Q: What does hybrid DFT (HSE06) give for Ir on Si's site in 4H-SiC (space group P63mc) (4H polytype, charge -2, spin 3/2, on the hexagonal site of Si, about C3v symmetry, nucleus: C with 4 Si at 1.88 to 1.90 Å, 4.77 Å from the atom with the most spin, mean of 3 alike)?
A: The carbon-13 contact hyperfine coupling is 6.65 MHz, the dipolar ¹³C hyperfine coupling constant T (A∥ = a_iso + 2T) is 0.70 MHz, the Voronoi atomic spin population ρ is 0.020 electrons, the local s-channel spin population (PAW-sphere projection) is 0.003 electrons and the integrated p spin density inside the atomic PAW sphere is 0.010 electrons.

Q: What does PBEsol on HSE06 geometries give for the Au_{C} defect in carbon (space group Fd-3m, No. 227) (charge -1, spin 1, about C3v symmetry, nucleus: C with 4 C at 1.48 to 1.57 Å, 2.55 Å from the atom with the most spin, mean of 3 alike)?
A: The carbon-13 contact hyperfine coupling is 4.76 MHz, the dipolar ¹³C hyperfine coupling constant T (A∥ = a_iso + 2T) is 0.72 MHz and the Voronoi atomic spin population ρ is 0.015 electrons.